First-principles data

## Sc$_3$BC$_3$ (P4/mmm), (110) surface plane, thickness t = 9.3 Å
DFT-LDA results
work function: 4.1 eV

## BaHfAu2Ga2 (P-6m2), (11-20) surface, 4.4 Å film
r²SCAN results
work function: 3.5 eV

## MnFe3Ni (R3m), (11-20) surface, 6.1 Å film
HSE12s results
remark: doubtful
work function: 3.6 eV

## YSc$_2$Ni$_3$, (110) slab, thickness ≈ 9 Å, Hf substituted for the outermost Sc
HSE results
work function: 3.4 eV

## scandium monogermanide (ScGe), (001) slab, thickness ≈ 10 Å, Y substituted for the outermost Sc
HSE results
work function: 2.6 eV

## MgScS$_2$ (R$\bar{3}$m), (11$\bar{2}$0) surface plane, thickness t = 9.0 Å
DFT-LDA results
work function: 3.4 eV

## NbCr (Pm$\bar{3}$m), (110) surface plane, thickness t = 4.3 Å
rVV10 results
work function: 4.6 eV

## Au$_3$In$_5$Sn, (010) slab, ~14 Å thick ({110} of the parent cubic lattice)
GGA-PBEsol results
work function: 4.3 eV

## Ti (P6/mmm), (10-11) surface, 6.8 Å film
HSE results
work function: 4.1 eV
experiment: Ti (P63/mmc): work function = 4.33 eV (approximate)

## Ca$_2$Cu$_3$Ge (P6$_3$/mmc), (10$\bar{1}$0) surface plane, thickness t = 9.2 Å
GGA-PBEsol results
work function: 2.7 eV

## BaRhIrSn$_2$ (P4/nmm), (100) surface plane, thickness t = 6.9 Å
r2SCAN+SOC results
work function: 3.6 eV

## WReS$_3$Se (Cm), isolated sheet, layer count 3
DFT-LDA results
remark: doubtful
work function: 4.2 eV

## TaPdTe2 (P21/c), sheet, 2 layers
r2SCAN+D3(BJ) results
work function: 4.5 eV

## ZrNiAl-type LaPdSn, (10$\bar{1}$0) surface plane, thickness t = 19.7 Å
r2SCAN+SOC results
work function: 2.7 eV

## Sr$_3$Cu$_4$Al$_2$ (C2/m), (110) surface plane, thickness t = 16.0 Å
optB88-vdW results
work function: 2.3 eV

## HfZrSeTe$_3$ (Cm), isolated sheet, 1 ML
r²SCAN results
work function: 4.9 eV